Simulation summary

Task: estimate the r2SCAN+SOC result for TiPt4Al (Cmmm).
Answer: DOS within ~0.2 eV of EF 0.421 states/eV per atom